amorphous HfO2 with 6.7×10¹⁴ OH/cm², reaction [C4H9S]* + ZrCl4 → Cl* + [C4H9S]ZrCl3 at a full inhibitor layer of butanethiol (bound by BuSH + OH* → C4H9S* + H2O; 3.3 per nm²), 1.19 nm² cell by rev-vdW-DF2//r2SCAN+rVV10 (remark: not checked against measurements; in the adsorbed product the ligand only bridges to the surface; one patch of a glass that a learned potential made) -> energy change of reaction from isolated reactants to adsorbed products -0.79 eV